Calculated properties

We ran DFT (PBEsol) on Rb2NaRhBr6 (P-3m1) and found that its theoretical minimum direct energy gap is 1.535 eV.
We ran r2SCAN meta-GGA on the (100) face of Fe2NiAs (I4/mmm) (7.0 Å film) and found that its electronic DOS in a window of about ±0.2 eV centered on the Fermi energy is 0.578 states/eV per atom and its largest atomic spin magnetic moment is 3.148 Bohr magnetons.
Measurements on GeSe2 (phase not stated) find a formation enthalpy of -93.2 kJ/mol (298.15 K). We ran r2SCAN meta-GGA on germanium(IV) selenide (P4_12_12) and found that its ΔE_f is -0.25 eV atom⁻¹.
When a (110) thin film of Ti2NbCo (about 8 Å thick (on the ordered crystal's own axes), with Ni for the outermost Co) is calculated with DFT (PBEsol), the electronic DOS in a window of about ±0.2 eV centered on the Fermi energy is 1.303 states/eV per atom.